[r2SCAN] Fr2NbOF5 (I4mm, no. 107), -1.5% uniaxial strain along [100]: total (electronic + ionic) dielectric constant = 6
[HSE06] MgScGa2 (P4/mmm): bulk modulus B = 72 GPa